Computed values

Compound, Space group, Case, Theory, Remark, Result, measured
Li2BaCaSb2 (lithium barium calcium antimonide), "P-3m1, #164", -, AM05, -, mean atomic volume 27 Å³ per atom, -
Cd2HgBe2Te5, R3m, -, RS-DDH, -, theoretical lowest direct bandgap 1.433 eV, -
Ga6AlN7, I-4m2, -, evGW0@r²SCAN, -, theoretical electronic band gap 3.4 eV, -
CdInAlO4, Imma, -, HSE06, -, theoretical lowest direct bandgap 3.063 eV, -
NaCaSeCl, R3m, -, HSE06+BSE, -, real part of the complex refractive index at 589 nm with excitonic effects 2.176, -
hafnium trisulfide (HfS3), "P2_1/m, #11", "under uniaxial strain of +3% in the [100] direction, other dimensions fixed", PET-OMat-S+D3(BJ) (machine-learned potential), without LO-TO splitting, highest Γ-point phonon frequency 516 1/cm, "unstrained HfS3 (ZrSe3 type, P21/m): highest zone-centre phonon = 525 cm⁻¹ (Bu mode, S-S pair stretch, infrared transmission)"
Mo3Ru intermetallic, "Immm, #71", -, r2SCAN, -, mean atomic volume 15 Å³ per atom, -
SnPbSi2 (tin lead silicide), "R3m, #160", -, PBEsol, -, density 5.658 g cm⁻³; mean nearest-neighbour distance 2.547 Å; lattice parameter along the a axis 4.254 Å; lattice parameter c 42.94 Å; mean Si–neighbor distance (4 nearest neighbors) 2.553 Å; mean Pb–neighbor distance (4 nearest neighbors) 2.742 Å, -
GaBAsSb, "Pmm2, #25", -, r2SCAN, -, enthalpy of formation 0.1 eV/atom, -
Hf2AlSi2 (hafnium aluminum silicide), "Immm, #71", -1.6% (010) biaxial strain, HSE03, -, theoretical electronic band gap 0.0 eV, -
ordered In0.8Al0.2Sb, "I-4, #82", -, PBEsol, -, enthalpy of formation -0.1 eV/atom, -
Ga3AlNSb3, Pm, -, HSE06, -, enthalpy of formation -0.1 eV/atom, -
In2Al2N3As, "Cmm2, #35", -, r2SCAN, -, longest N bond length in the first coordination shell 2.215 Å, -
Sr4Ga6O12Te, "I-43m, #217", in the unit cell of Sr4Al6O12Te, HSE06, -, minimum optical phonon frequency ω_min at the Γ point (imaginary modes negative) -62.74 1/cm, -
SrSnS2 (strontium tin sulfide), "R-3m, #166", -, PBEsol, doubtful, static dielectric constant κ 42, -
PbLaAuSeTe2, "Cmcm, #63", -, r2SCAN, without LO-TO splitting, highest Γ-point phonon frequency 150 1/cm, -